Sc3NiGa3Ge2 (10-10) (P-62m, #189), film 11.4 angstroms in thickness by DFT (LDA) (remark: doubtful: it includes the strain energy of another functional's geometry) -> specific surface energy 1.27 J/m^2
SrGaAlSe4 (100) (P4/nbm, #125), film 15.3 angstroms in thickness by hybrid DFT (HSE06) -> specific surface energy 0.21 J/m^2
BaAlSiF (100) (P4/nmm, #129), film 8.4 angstroms in thickness by SevenNet-l3i5 (machine-learned potential) -> specific surface energy 0.53 J/m^2
NbIrB3 (001) (Cmcm, #63), film 6.3 angstroms in thickness by PET-MAD-S 1.6 (machine-learned potential) -> specific surface energy 2.45 J/m^2
Ba2Ag3In6 (10-10) (P-62m, #189), film 22.3 angstroms in thickness by HISS (remark: doubtful: it includes the strain energy of another functional's geometry) -> specific surface energy 0.62 J/m^2
NiCu (100) (Pnma, #62), film 10.5 angstroms in thickness by DFT (PBEsol) -> specific surface energy 2.30 J/m^2
orthorhombic chromium monoboride (100), film 4.3 angstroms in thickness by DFT (r2SCAN) -> specific surface energy 4.40 J/m^2
SrPd2GaSn (100) (P4/nmm, #129), film 4.6 angstroms in thickness by DFT (LDA) (remark: doubtful: it includes the strain energy of another functional's geometry) -> specific surface energy 1.03 J/m^2